monoclinic ZrO₂, complex formed by a titanium-for-zirconium substitution and a germanium-for-zirconium substitution, charge +1, spin 1/2, about C1 symmetry, nucleus: Zr with 7 O at 2.02 to 2.32 Å, 2.23 Å from the atom with the most spin | HSE06 (remark: a lower, rearranged state exists; the isotropic part is numerically unsure by about 3 MHz; the isotropic part lacks core polarization) | isotropic ⁹¹Zr hyperfine coupling a: 7.22 MHz
Hf1 O4 Zr1 in Pc, no. 7, complex formed by hydrogen in an interstitial position and a lanthanum-for-zirconium substitution, polar orthorhombic phase, Hf and Zr in alternate (001) planes, charge +1, spin 1/2, about C1 symmetry, nucleus: Zr with 7 O at 2.02 to 2.27 Å, 2.12 Å from the atom with the most spin | DD-PBE0 on HSE06 geometries (remark: a lower, rearranged state exists; the isotropic part is numerically unsure by about 3 MHz; the isotropic part lacks core polarization) | isotropic ⁹¹Zr hyperfine coupling a: 14.8 MHz